DFT results

Co(CO)(NO)_ad on the CoAl(110) facet terminated by both Al and Co and already bearing O adatoms at an areal density of 11.0 nm⁻², 0.91 nm² surface supercell; rev-vdW-DF2 (remark: the surface itself rearranges); net Bader charge on the adsorbate: -0.87 e; work function change on adsorption: -0.55 eV; highest harmonic wavenumber of the adsorbate: 1837 cm-1
(2×1) Si(001) with H termination everywhere else, band of the symmetric Ge-H stretch of GeH2 bonded to two Ge (one mode per cell) at the reacting site after the step Ge2H6(g) → Ge2H5* + H* (at the two atoms of one dimer (bare Si and bare Ge)), 2.4 nm² supercell; r²SCAN+rVV10 (remark: the product may have lower forms); harmonic wavenumber: 2100 cm-1; anharmonic wavenumber (Morse estimate): 2021 cm-1; harmonic wavenumber with D in place of H: 1492 cm-1
pristine (001) facet of m-HfO2, intact adsorbed SiMe4, areal coverage of 0.95 per square nanometer; r²SCAN on r²SCAN+rVV10 geometries (remark: the surface is metastable, as it has a lower form); shift of the vacuum level by the adsorbate (relative to the adsorbate-free surface): -0.63 eV
amorphous InZnO_x (In/Zn = 1/1), O atom (bonded to 2 In and 2 Zn; 3.52 Å from the defect) at an O vacancy holding two H (charge 0; as two H on metals; the missing O was bonded to 3 In and 1 Zn; nearest metals Zn at 1.9 Å, In at 2.1 Å, In at 2.2 Å, In at 2.8 Å and In at 3.0 Å); DFT-r2SCAN (remark: not checked against measurements; a learned potential made the glass; with the core hole its sign may differ); initial-state O 1s binding-energy shift (relative to its element's mean in the defect-free film): -0.15 eV; initial-state O 1s binding-energy shift (relative to the same atom without the defect): 0.14 eV
OH-terminated α-cristobalite SiO2(101) with 4.9 single Si-OH groups per nm², band of the torsion of OH bonded to Si (one mode per cell) at the reacting site before the step O-Hf(OMe)3* + H2S → O-Hf(OMe)2(SH)* + MeOH (earlier: Hf(OMe)4 monomer binds at O-H and loses OMe as MeOH), 1.6 nm² supercell; rev-vdW-DF2 (remark: such values missed their lab check in r2SCAN+rVV10); harmonic wavenumber: 761 cm-1
aqueous cleavage of the Si-O bond of Si(OH)3-OAs(OH)2 (a cluster model of arsenic-doped oxide) by HF2⁻ with NH4⁺, associative route in 1 M pre-associated etchant with 3 extra explicit solvent waters; PBE0-D3(BJ)/SMD//B3LYP-D4 (remark: this method missed its lab check; the change with temperature is unreliable); log10 of the Eyring rate per bond in s⁻¹ (80 °C, 1 mol/L of preassociated etchant): 4.7
O vacancy near the SiO2/4H-SiC(1-100) interface, interface 1, depth 0.4 Å into a-SiO2, 2 silicon neighbors; DFT-HSE06 (remark: one site in one model; its rebonding leaves an atom further out short of a bond; involves a charge that breaks a bond of the interface's own; this method missed its lab check); isotropic Si-29 hyperfine coupling of the atom with the most spin (charge state -1): -578.5 MHz
H at an O vacancy site in amorphous Sn Zn oxide with Sn and Zn in the atomic ratio 1:2, Zn–H–Zn bridge in charge state +1, bonds of 1.62 and 1.66 Å, min. H···O separation 2.66 Å; DFT-r2SCAN (remark: a learned potential made the glass; this method's wavenumbers just missed their lab check); highest harmonic wavenumber of H: 1762 cm-1; Bader charge of H: -0.43 e